compound & symmetry & system & method & remark & result \\
\hline
Al1 In1 P2 & P-4m2, #115 & Er substituting for Al & DD-RSH-CAM & - & nearest-neighbor Er-P distance (charge state 0) 2.67 Å; Er displacement from the ideal lattice site, charge state 0 0.01 Å \\
H adatom on Au(111) & - & - & PBEsol & the same calculation in r2SCAN+rVV10 missed its lab check on barriers & surface migration energy by the hopping mechanism, easiest direction 0.052 eV \\
the aqueous cleavage of the Hf-N bond of Hf(OH)3-NH2 (a cluster model of the oxidised surface of a nitride of Hf) by water & - & 3 further explicit waters, in pure water, hydrolysis & ωB97M-V/SMD//B3LYP-D4 & this method missed its lab check; includes the metal's uptake of water; the metal may hold too few waters & Gibbs free energy of the reactant complex relative to the separated reactants at 25 °C -121.8 kJ mol⁻¹; transition-state Gibbs energy with respect to the separated reactants (Hf–N scission, 25 °C) -75.3 kJ mol⁻¹; relative free energy of the product complex (PC) at 25 °C, with the sum of the isolated reactants set to zero -107.3 kJ mol⁻¹ \\
α-cristobalite SiO2(101) slab with single (Q3) silanols at a coverage of 4.9 nm⁻² & - & C atom (in C6H13O3V; bonded to O and 2 C) of the adsorbed product of the step O-VO(OiPr)2* + H → O-VO(OiPr)(OCMe2)* + H2 (earlier: VO(OiPr)3 binds at O-H and loses OiPr as iPrOH), adsorbate coverage of 0.61 per nm² & PBEsol ΔSCF on r2SCAN+rVV10 geometries & not checked against measurements; the product may have lower forms; less sure, as electrons probably drifted into a level that the hole pulls down & core-level C 1s binding-energy shift (relative to C bonded to H, O and 2 C in gaseous VO(OiPr)3) 0.18 eV \\